Calculated properties

With hybrid DFT (HSE06), we obtain for Ba₂Ga in I4/mcm, tetragonal a near-Fermi-level density of states (DOS, window half-width ≈ 0.2 eV) of 0.755 states/eV per atom, an isotropic shear modulus μ (Hill approximation) of 9.42 GPa, a Young's modulus (Voigt–Reuss–Hill average) of 23.89 GPa, a C11 of 30.14 GPa, a C12 of 13.55 GPa and a C13 of 7.53 GPa. With hybrid DFT (HSE06), we obtain for IrRhCuGa in F-43m a near-Fermi-level density of states (DOS, window half-width ≈ 0.2 eV) of 0.464 states/eV per atom, an average band velocity magnitude at EF of 7.417 10⁵ m/s, an isotropic shear modulus μ (Hill approximation) of 96.95 GPa, a Young's modulus (Voigt–Reuss–Hill average) of 255.1 GPa, a C11 of 315.3 GPa and a C12 of 187.8 GPa.